Simulation summary

We ran r2SCAN+SOC on Ti2Ru3IrAl2 in P4/mmm and found that its ΔHf is -0.9 eV atom⁻¹. When Al3InAs2Sb2 in R3m is calculated with DFT-LDA, the ΔHf is -0.2 eV atom⁻¹. When Al4Ga2P5As in P3m1 is calculated with r2SCAN+D3(BJ), the ΔHf is -0.6 eV atom⁻¹. When WTaSe2Te2 in P-6m2 is calculated with DFT (r2SCAN) (remark: doubtful: it includes the strain energy of another functional's geometry), the ΔHf is -0.4 eV atom⁻¹. When Nb2Hf2CN3 in P4/mmm is calculated with r2SCAN-L, the ΔHf is -1.4 eV atom⁻¹. When ReSnS4 in R3m is calculated with rVV10, the ΔHf is -0.2 eV atom⁻¹. We ran BLYP on Zn2Hg2CdSe5 in R3m (remark: doubtful: it includes the strain energy of another functional's geometry) and found that its ΔHf is -0.4 eV atom⁻¹. When CoLaSi in P4/nmm is calculated with DFT (r2SCAN), the ΔHf is -0.7 eV atom⁻¹. When Al9RuMo2 in P312 is calculated with DFT (PBEsol), the ΔHf is -0.2 eV atom⁻¹. When ZnIr2Mg3Si2 in P3m1 is calculated with hybrid DFT (HSE06), the ΔHf is -0.6 eV atom⁻¹. We ran MACE-MPA-0 (machine-learned potential) on AuCo4Ti in F-43m and found that its ΔHf is -0.2 eV atom⁻¹. When LiZrRhGe in F-43m is calculated with hybrid DFT (HSE06), the ΔHf is -0.9 eV atom⁻¹. When Zr6CSb in R-3 is calculated with r2SCAN+rVV10, the ΔHf is -0.5 eV atom⁻¹. When Cu2ZnGeSe4 in I-4 is calculated with DFT-LDA, the ΔHf is -0.3 eV atom⁻¹. We ran hybrid DFT (HSE06) on ZnPt4 in I4/m and found that its ΔHf is -0.3 eV atom⁻¹. When SnSi4C5 in Imm2 is calculated with DFT (PBEsol), the ΔHf is 0.0 eV atom⁻¹. When ZnPt4Ag3 in I4/mmm is calculated with DFT (PBEsol), the ΔHf is -0.1 eV atom⁻¹. We ran DFT (r2SCAN) on AlCaSi in P4/nmm and found that its ΔHf is -0.3 eV atom⁻¹. When LaSiGe in P6/mmm is calculated with vdW-DF-C09 (remark: doubtful: it includes the strain energy of another functional's geometry), the ΔHf is -0.7 eV atom⁻¹. We ran DFT-LDA on InB3N4 in P-43m (remark: doubtful: it includes the strain energy of another functional's geometry) and found that its ΔHf is -0.5 eV atom⁻¹. We ran PET-MAD-S 1.6 (machine-learned potential) on In2V3TiC2 in P3m1 and found that its ΔHf is -0.6 eV atom⁻¹. When MgNa2SiS4 in I-42m is calculated with DFT (PBEsol), the ΔHf is -1.1 eV atom⁻¹. When PbBaF4 in P4/mmm is calculated with RPA@r2SCAN (remark: doubtful: it includes the strain energy of another functional's geometry), the ΔHf is -3.3 eV atom⁻¹. We ran r2SCAN+rVV10 on Ir6WZr in P4/mmm and found that its ΔHf is -0.6 eV atom⁻¹.